Calculated properties

O vacancy near the interface of SiO₂ on Si₀.₅Ge₀.₅(001) at the in-plane lattice constant of Si, 0.9 Å into the Si0.5Ge0.5 from interface 1, total charge 0, reaction: among the atoms of Si-Si + NH3, a step that breaks N-H and forms Si-H / HSE06 (remark: one path at one site in one model; a more direct path may be much lower; not checked against measurements) / energy at the top of the minimum-energy path relative to the unreacted neutral site and isolated NH₃ 0.31 eV
a regular Si-O bond near the interface of monoclinic HfO2(001) on amorphous SiO2, 0.6 Å into the amorphous SiO2 from interface 1, total charge 0, reaction: Si-O + NH3 → Si-NH2 + H-O / r2SCAN (remark: one path at one site in one model; the bonds that change differ from those named; more than one step, with one saddle converged; not checked against measurements) / energy at the top of the minimum-energy path relative to the unreacted neutral site and isolated NH₃ 1.39 eV
a regular Si-O bond near the interface of SiO2 on the polar faces of GaN, 1.3 Å into the amorphous SiO2 from interface 1, the Ga face, (0001), of GaN against SiO2, total charge 0, reaction: Si-O + NH3 → Si-NH2 + H-O / HSE06 (remark: one path at one site in one model; not checked against measurements) / energy at the top of the minimum-energy path relative to the unreacted neutral site and isolated NH₃ 2.07 eV / final-state energy relative to the isolated neutral site and gas-phase NH₃ -0.99 eV